GGA-PBEsol predicts that AgAuS (Cmcm) has an electron band mass of 0.11 mₑ.
AM05 predicts that 2H-aluminum nitride has an electron band mass of 0.30 mₑ.